Simulation summary

Compound & Case & Method & Remark & Result \\
\hline
gaseous MoS2 & name: molybdenum disulfide & ωB97M-V without VV10//ωB97X-D3(BJ) & not checked against measurements & mean static electronic polarizability 13.8 Å³ \\
Si(111) whose top-layer Si atoms each carry one H & etch step Cl2(g) → Cl (on a further Si) + Cl (on a further Si), with the surface's Si-Si and Si-Si and Si-H parted (the first reaction of Cl2 near the Si-Si back bond of (*Si)2SiCl2; once the site has reacted with 1 HCl), 1.15 nm^2 surface supercell & r2SCAN+rVV10 & not checked against measurements & adsorption energy before reaction (negative if bound) -0.25 eV; reaction energy (from the separated reactants to the product) -1.01 eV \\
monoclinic HfO₂ & phosphorus replacing hafnium & r2SCAN with HSE06 band edges & such peaks were too low in GaN; this method missed its lab check on levels & emission peak if radiative (electron capture at charge 0) 1.58 eV \\
free pair of neutral technetium and lead atoms & unrestricted formalism, lowest electronic state obtained & scalar-relativistic Hartree-Fock & unlike r2SCAN's & net number of unpaired spins (1.5 Å apart) 3; net number of unpaired spins (1.8 Å apart) 5 \\
the gas-phase reaction SiH3(iPr) → SiH2 + C3H8 & - & r2SCAN-D4//PBE0-D3(BJ) & the same calculation in ωB97M-V missed its lab check & activation enthalpy at 298 K (one step) 260.3 kJ/mol \\
Cl-for-Al substitution at the coincidence-site-lattice interface of RhAl(110) with O-terminated α-quartz SiO₂(0001) & most stable solute position, Γ = 1/1.25 atoms/nm², 10:6 interface supercell, twisted by 0°, SiO₂ lattice strained 0.9% and -1.1% & r2SCAN & an idealized interface, with no sites tried inside the SiO2; the partner has distorted; a lower structure may exist; a lower, rearranged form isn't counted & shortest Cl-Rh distance from the solute 2.35 Å; shortest Cl-Al distance from the solute 2.49 Å; shortest Cl-O distance from the solute 2.84 Å; shortest Cl-Si distance from the solute 3.21 Å; Bader charge of the Cl solute -0.53 e; Voronoi volume of the Cl solute 19.2 Å³ \\
clean (110) face of InAs & reaction Mg (adatom) + In (top layer) → Mg (top layer) + In (adatom) (an adatom's exchange into the top layer), periodic surface cell, 1.57 nm² & r2SCAN+rVV10 & not checked against measurements & activation barrier 0.97 eV; reverse barrier 1.68 eV \\
Ga₀.₇₅Sc₀.₂₅N:In (16.7 cat%), layered hexagonal structure with the layers fixed flat & σ = 0, single SQS configuration, Ga₂₈Sc₁₂In₈N₄₈ & PBEsol & not checked against measurements & lattice constant a 3.483 Å; lattice constant c 4.635 Å \\
the aqueous cleavage of the Si-Cl bond of SiCl(OH)2-Cl by F⁻ & 3 further explicit waters, etchant at 1 mol/L, associative path & ωB97M-V/SMD//B3LYP-D4 & this method missed its lab check & electronic energy of the reactant complex relative to the separated reactants -68.4 kJ/mol; electronic energy of the first transition state relative to the separated reactants (Si-F forms) -48.1 kJ/mol; electronic energy of the intermediate relative to the separated reactants (adduct) -103.2 kJ/mol; electronic energy of the second transition state relative to the separated reactants (Si-Cl breaks) -99.6 kJ/mol; electronic energy of the product complex relative to the separated reactants -144.3 kJ/mol \\
hydrogenated amorphous silicon carbide (SiC:H) with 42% H (modelled as Si40C44H60) & one HF molecule, at one cell's bottleneck, in a ring of 9 Si and 9 C atoms, centred 1.58 Å from the nearest atom of the undisturbed glass, closest contact H to H 1.51 Å & transition-state theory on r2SCAN+rVV10 & not checked against measurements; the glass is a bond-switching model; may hold only below about 10^4 Pa; uncertain by an order of magnitude or more; a real film may be far more permeable & log10 of the permeability in mol/(m s Pa) (that cell's, dilute gas, 25 °C) -27.5 \\
Pt(MeCp) adsorbed on Si-terminated PtSi(011) (axes b < a < c) & - & optB88-vdW//rev-vdW-DF2 & the same calculation in rev-vdW-DF2 missed its lab check & formation energy (against Pt(s), CH4(g) and H2(g)) 5.26 eV \\
InGaZnO₄ (amorphous, low density, 5.24 g/cm³) & O atom (bonded to 2 In and 2 Zn at 1.92 to 2.23 Å), quenched, defect-free, sample ID 3 & LAK on r2SCAN geometries & such values missed their lab check; a learned potential made the glass & quadrupole coupling C_Q of ¹⁷O 1.85 MHz \\
AlN & carbon replacing aluminum, neutral, off-center C, 1 unpaired electron, defect concentration 1×10²⁰ cm⁻³, 300 K, RTA & r2SCAN + T-matrix and Boltzmann transport & this method missed its lab check; leaves out scattering by the defect's spin or reorientation & phonon frequency (below which 50% of the heat is carried) 3.5 THz; phonon mean free path (below which 50% of the heat is carried) 560 nm \\
the gas-phase ligand exchange NbI5 + Si2H6 → NbHI4 + SiH3SiH2I & - & ωB97M-V//ωB97X-D3(BJ) & not checked against measurements & reaction enthalpy at 298 K -10.7 kJ/mol; Gibbs energy of reaction at 100 °C and 1 bar -20.2 kJ/mol; Gibbs energy of reaction at 200 °C and 1 bar -22.9 kJ/mol; Gibbs energy of reaction at 300 °C and 1 bar -25.7 kJ/mol; Gibbs energy of reaction at 400 °C and 1 bar -28.4 kJ/mol \\
gas-phase reaction HfCpH3 → HfCpH2 + H & - & ωB97M-V//PBE0-D3(BJ) & not checked against measurements & bond dissociation enthalpy at 298 K 333.7 kJ/mol; Gibbs energy of reaction at 298 K and 1 bar 292 kJ/mol; Gibbs energy of reaction at 500 K and 1 bar 263 kJ/mol; Gibbs energy of reaction at 700 K and 1 bar 233 kJ/mol \\
Al_Hf in the TaN(001)/m-HfO₂(001)/TaN(001) stack & 3.2 Å from the electrode's outer plane at interface 1, in the monoclinic HfO2, at a site bonded to 1 N + 6 O, 7.5×10¹³ per cm² & r2SCAN & one site in one model; the defect moves or rebonds away from this site; includes another atom's leaving its site; not checked against measurements & formation energy at the electrode's Fermi level (against fcc Al and hcp Hf) 1.84 eV \\